Calculated properties

- an O vacancy with added NH near the interface of amorphous Al2O3 on amorphous SiO2, 1.2 Å into the amorphous Al2O3 from interface 1: HISS (remark: one site in one model; shallow levels aren't counted; the passivant doesn't stay bonded at the defect; the defect moves or rebonds away from this site; a more oxidized form may be more stable; a charge that is stable in HSE06 wasn't tried in r2SCAN) stable charge state at the VBM of amorphous Al2O3 6 e, q at EF = E_CBM of amorphous Al2O3 0.00 e